| crystal | case | theory | remark | Hf 4f7/2 core-level shift with respect to the substrate line [eV] | initial-state Hf 4f7/2 chemical shift referenced to the substrate signal [eV] | final-state (screening) contribution to the Hf 4f7/2 binding energy shift from the substrate line [eV] |
|---|---|---|---|---|---|---|
| hydroxylated m-HfO2(-111) with terminal and bridging OH coverages of 2.3 and 2.3 nm⁻² | surface Hf atom (bonded to 6 O, and to Cl of the adsorbate; 1.5 Å below the adsorbate-free surface's top heavy atom; one of 2 alike) beside reacted SiMe2Cl2 (split into C2H6ClSi (on Hf and O) and Cl (on Hf)), surface coverage 0.76 nm⁻² | r2SCAN ΔSCF on r2SCAN+rVV10 geometries | its lab check passed, but had no case like this; other products may be lower; less sure for a transition metal in a compound | 0.09 | 0.00 | 0.09 |